Computed values

DFT (PBEsol) gives Li3NpS4 in No. 15 a ρ_calc of 4.476 g cm⁻³, a mean nearest-neighbor separation of 2.552 Å, a lattice parameter along the a axis of 7.322 Å, a b lattice parameter of 14.82 Å, a cell parameter along the c axis of 6.359 Å and a β (conventional cell) of 123.9 °.
r2SCAN meta-GGA gives V5ZnC2 in No. 71 a ρ_calc of 6.333 g cm⁻³, a mean nearest-neighbor separation of 2.155 Å, a lattice parameter along the a axis of 3.077 Å, a b lattice parameter of 5.353 Å, a cell parameter along the c axis of 10.95 Å and a Zn-site bond length averaged over the 12 nearest neighbours of 2.728 Å.
DFT (PBEsol) gives Sb2S2Se in No. 58 a ρ_calc of 4.879 g cm⁻³, a mean nearest-neighbor separation of 2.724 Å, a lattice parameter along the a axis of 5.421 Å, a b lattice parameter of 12.29 Å, a cell parameter along the c axis of 3.951 Å and a Sb-site bond length averaged over the 6 nearest neighbours of 2.757 Å.
r2SCAN meta-GGA gives Hf2ZrNiSi4 in Pmm2 a ρ_calc of 7.909 g cm⁻³, a mean nearest-neighbor separation of 2.501 Å, a lattice parameter along the a axis of 3.724 Å, a b lattice parameter of 7.004 Å, a cell parameter along the c axis of 4.984 Å and a Zr-site bond length averaged over the 12 nearest neighbours of 2.896 Å.
HSE06 hybrid DFT gives Mg2Pb2P3As in No. 5 a ρ_calc of 4.858 g cm⁻³, a mean nearest-neighbor separation of 2.571 Å, a lattice parameter along the a axis of 13.37 Å, a b lattice parameter of 5.984 Å, a cell parameter along the c axis of 6.031 Å and a β (conventional cell) of 116.7 °.
r2SCAN meta-GGA predicts that TaNbRe4Mo2 in No. 115 has a ρ_calc of 16.05 g cm⁻³, a mean nearest-neighbor separation of 2.727 Å, a lattice parameter along the a axis of 4.458 Å, a cell parameter along the c axis of 6.304 Å and a Re-site bond length averaged over the 8 nearest neighbours of 2.730 Å.
DFT (PBEsol) predicts that Ge5SnS5Se in P3m1 (-1.5% biaxial strain in the (10-10) plane) (remark: doubtful: the cells may differ in a second way, such as a distortion that only some of them made, so their differences needn't come from the stated change) has a ρ_calc of 4.904 g cm⁻³, a mean nearest-neighbor separation of 2.572 Å, a minimum first-shell coordination distance d_min of Sn of 2.728 Å, a largest Sn–ligand distance in the first coordination shell of 2.889 Å and a perpendicular strain ε_⊥ along the (10-10) normal of 2.821 %.
r2SCAN meta-GGA predicts that Sc2MoS in No. 166 has a ρ_calc of 4.842 g cm⁻³, a mean nearest-neighbor separation of 2.664 Å, a lattice parameter along the a axis of 3.337 Å, a cell parameter along the c axis of 23.24 Å and a Mo-site bond length averaged over the 6 nearest neighbours of 2.880 Å.
r2SCAN+D3(BJ) gives TiPt4S3Se7 in No. 156 a ρ_calc of 7.936 g cm⁻³, a mean nearest-neighbor separation of 2.477 Å, a lattice parameter along the a axis of 3.640 Å, a cell parameter along the c axis of 26.94 Å and a Ti-site bond length averaged over the 6 nearest neighbours of 2.570 Å.
DFT (PBEsol) predicts that PbSiSb2 in P3m1 has a ρ_calc of 6.198 g cm⁻³, a mean nearest-neighbor separation of 2.771 Å, a lattice parameter along the a axis of 4.738 Å, a cell parameter along the c axis of 6.599 Å and an average distance from the Sb site to the atoms in its nearest-neighbour shell of 2.737 Å.
r2SCAN meta-GGA predicts that V2Sb in No. 139 has a ρ_calc of 7.899 g cm⁻³, a mean nearest-neighbor separation of 2.675 Å, a lattice parameter along the a axis of 3.319 Å, a cell parameter along the c axis of 8.536 Å and a Sb-site bond length averaged over the 10 nearest neighbours of 2.788 Å.
r2SCAN+D3(BJ) gives C8H6O2 in No. 14 (remark: doubtful: the cell may not be fully relaxed) a ρ_calc of 1.402 g cm⁻³, a lattice parameter along the a axis of 7.438 Å, a b lattice parameter of 5.232 Å and a cell parameter along the c axis of 8.987 Å.
r2SCAN meta-GGA predicts that Ru4CuAl5 in No. 123 has a ρ_calc of 7.565 g cm⁻³, a mean nearest-neighbor separation of 2.556 Å, a lattice parameter along the a axis of 3.014 Å, a cell parameter along the c axis of 14.56 Å and a Ru-site bond length averaged over the 8 nearest neighbours of 2.575 Å.
DFT (PBEsol) gives Al6Te2S in No. 12 a ρ_calc of 4.013 g cm⁻³, a mean nearest-neighbor separation of 2.630 Å, a lattice parameter along the a axis of 12.52 Å, a b lattice parameter of 3.717 Å, a cell parameter along the c axis of 8.059 Å and a β (conventional cell) of 97.39 °.
DFT (PBEsol) gives WFe2Ni5 in No. 139 a ρ_calc of 10.95 g cm⁻³, a mean nearest-neighbor separation of 2.489 Å, a lattice parameter along the a axis of 4.979 Å, a cell parameter along the c axis of 7.209 Å and a W-site bond length averaged over the 12 nearest neighbours of 2.509 Å.
r2SCAN meta-GGA predicts that Rh3PtAl4 in No. 166 has a ρ_calc of 9.405 g cm⁻³, a mean nearest-neighbor separation of 2.574 Å, a lattice parameter along the a axis of 4.242 Å, a cell parameter along the c axis of 20.79 Å and an average distance from the Rh site to the atoms in its nearest-neighbour shell of 2.728 Å.
DFT (PBEsol) predicts that Fe3GaCd2 in P4/mmm has a ρ_calc of 8.991 g cm⁻³, a mean nearest-neighbor separation of 2.634 Å, a lattice parameter along the a axis of 2.729 Å and a Cd-site bond length averaged over the 8 nearest neighbours of 2.766 Å.
r2SCAN+rVV10 gives Ti2SnHfS8 in No. 156 a ρ_calc of 4.276 g cm⁻³, a mean nearest-neighbor separation of 2.490 Å, a lattice parameter along the a axis of 3.538 Å, a cell parameter along the c axis of 23.26 Å and a Hf-site bond length averaged over the 6 nearest neighbours of 2.519 Å.
r2SCAN meta-GGA gives BaSrGa2F10 in No. 44 (remark: doubtful) a ρ_calc of 4.192 g cm⁻³, a mean nearest-neighbor separation of 2.020 Å, a lattice parameter along the a axis of 4.980 Å and a b lattice parameter of 14.98 Å.
DFT (PBEsol) predicts that Au3NO3Se in No. 161 has a ρ_calc of 9.803 g cm⁻³, a mean nearest-neighbor separation of 1.841 Å and a cell parameter along the c axis of 12.46 Å.
DFT (PBEsol) gives KCoSe2 in No. 15 (remark: not the ground state) a ρ_calc of 4.449 g cm⁻³, a mean nearest-neighbor separation of 2.518 Å, a lattice parameter along the a axis of 6.959 Å, a b lattice parameter of 11.07 Å, a cell parameter along the c axis of 5.390 Å and a β (conventional cell) of 113.1 °.
r2SCAN+D3(BJ) gives Sc2OIBr in No. 12 a ρ_calc of 4.411 g cm⁻³, a mean nearest-neighbor separation of 2.371 Å, a lattice parameter along the a axis of 19.77 Å, a b lattice parameter of 3.734 Å, a cell parameter along the c axis of 6.397 Å and a β (conventional cell) of 94.34 °.
rev-vdW-DF2 gives Se in C2/c a ρ_calc of 4.503 g cm⁻³, a mean nearest-neighbor separation of 2.387 Å, a lattice parameter along the a axis of 13.88 Å, a b lattice parameter of 10.61 Å, a cell parameter along the c axis of 8.611 Å and a β (conventional cell) of 113.2 °. As measured, Se (metallic, P3121) has a density of 4.79 g/cm³ (298 K).
DFT (PBEsol) gives Ru2Co4Ni in R3m a ρ_calc of 10.35 g cm⁻³, a mean nearest-neighbor separation of 2.466 Å, a lattice parameter along the a axis of 2.545 Å, a cell parameter along the c axis of 42.61 Å and a Ni-site bond length averaged over the 12 nearest neighbours of 2.531 Å.
r2SCAN+rVV10 predicts that HfZrPtS6 in Cm has a ρ_calc of 5.672 g cm⁻³, a mean nearest-neighbor separation of 2.465 Å, a lattice parameter along the a axis of 13.44 Å, a b lattice parameter of 3.613 Å, a cell parameter along the c axis of 8.252 Å and a β (conventional cell) of 106.2 °.
DFT (PBEsol) predicts that CoAuCu4 in No. 47 has a ρ_calc of 11.57 g cm⁻³, a mean nearest-neighbor separation of 2.505 Å, a lattice parameter along the a axis of 2.625 Å, a b lattice parameter of 3.483 Å, a cell parameter along the c axis of 8.006 Å and a Co-site bond length averaged over the 12 nearest neighbours of 2.523 Å.
r2SCAN meta-GGA gives AgNi2SbTe4 in No. 121 a ρ_calc of 6.341 g cm⁻³, a mean nearest-neighbor separation of 2.555 Å, a lattice parameter along the a axis of 6.009 Å, a cell parameter along the c axis of 12.44 Å and a Ni-site bond length averaged over the 4 nearest neighbours of 2.465 Å.
HSE06 hybrid DFT predicts that CaLa2Nb2O9 in No. 139 has a ρ_calc of 5.587 g cm⁻³, a mean nearest-neighbor separation of 2.098 Å, a lattice parameter along the a axis of 3.919 Å, a cell parameter along the c axis of 25.07 Å and a Ca-site bond length averaged over the 12 nearest neighbours of 2.718 Å.
DFT (PBEsol) gives BeZn3S3Se in No. 8 a ρ_calc of 4.230 g cm⁻³, a mean nearest-neighbor separation of 2.233 Å, a lattice parameter along the a axis of 13.92 Å, a b lattice parameter of 3.733 Å, a cell parameter along the c axis of 6.495 Å and a β (conventional cell) of 117.8 °.
HSE06 hybrid DFT gives LiSe in No. 64 a ρ_calc of 3.623 g cm⁻³, a mean nearest-neighbor separation of 2.512 Å, a lattice parameter along the a axis of 7.492 Å, a b lattice parameter of 7.296 Å, a cell parameter along the c axis of 5.763 Å and an average distance from the Se site to the atoms in its nearest-neighbour shell of 2.411 Å.
r2SCAN meta-GGA gives molybdenum disilicide (MoSi2) in No. 63 a ρ_calc of 6.201 g cm⁻³, a mean nearest-neighbor separation of 2.580 Å, a lattice parameter along the a axis of 3.216 Å, a b lattice parameter of 12.36 Å, a cell parameter along the c axis of 4.101 Å and a Mo-site bond length averaged over the 10 nearest neighbours of 2.621 Å. In experiments on MoSi2 (tetragonal, I4/mmm), the density is 6.24 g/cm³ (theoretical density).
r2SCAN meta-GGA predicts that FeCo2Pt5 in No. 38 has a ρ_calc of 16.91 g cm⁻³ and a mean nearest-neighbor separation of 2.659 Å.